DFT-r2SCAN predicts that phosphorus diffusing interstitially in cuprite (red copper oxide) (path: the lowest for long-range travel, charge +1) (remark: a rival form or path lies close; not checked against measurements) has a ΔP_min, lowest principal value of the transition-state elastic dipole tensor less the orientational average of the ground-state one (P > 0 for expansion) of -7.2 eV, a middle eigenvalue of ΔP = P_saddle − ⟨P_ground state⟩, with ⟨ ⟩ the average over orientations (positive for lattice expansion) of -5.5 eV and a largest principal value of the saddle-point elastic dipole tensor relative to the orientationally averaged ground-state dipole tensor (positive for lattice expansion) of -2.9 eV.
DFT-HSE06 predicts that hydrogen diffusing interstitially in zircon-type ZrSiO4 (path: the lowest for long-range travel, charge -1) (remark: not checked against measurements) has a ΔP_min, lowest principal value of the transition-state elastic dipole tensor less the orientational average of the ground-state one (P > 0 for expansion) of -6.3 eV, a middle eigenvalue of ΔP = P_saddle − ⟨P_ground state⟩, with ⟨ ⟩ the average over orientations (positive for lattice expansion) of -1.2 eV and a largest principal value of the saddle-point elastic dipole tensor relative to the orientationally averaged ground-state dipole tensor (positive for lattice expansion) of 4.0 eV.
DFT-HSE06 gives Pd migration by the interstitial mechanism in cubic Sc2O3 [Ia-3] (path: the lowest for long-range travel, charge 0) (remark: a rival form or path lies close; not checked against measurements) a ΔP_min, lowest principal value of the transition-state elastic dipole tensor less the orientational average of the ground-state one (P > 0 for expansion) of -3.6 eV, a middle eigenvalue of ΔP = P_saddle − ⟨P_ground state⟩, with ⟨ ⟩ the average over orientations (positive for lattice expansion) of 3.6 eV and a largest principal value of the saddle-point elastic dipole tensor relative to the orientationally averaged ground-state dipole tensor (positive for lattice expansion) of 13.5 eV.
DFT-PBEsol predicts that calcium diffusing interstitially in anatase (titanium(IV) oxide) (path: the lowest for long-range travel, charge +2) (remark: a rival form or path lies close; not checked against measurements) has a ΔP_min, lowest principal value of the transition-state elastic dipole tensor less the orientational average of the ground-state one (P > 0 for expansion) of -9.6 eV, a middle eigenvalue of ΔP = P_saddle − ⟨P_ground state⟩, with ⟨ ⟩ the average over orientations (positive for lattice expansion) of 4.3 eV and a largest principal value of the saddle-point elastic dipole tensor relative to the orientationally averaged ground-state dipole tensor (positive for lattice expansion) of 17.4 eV.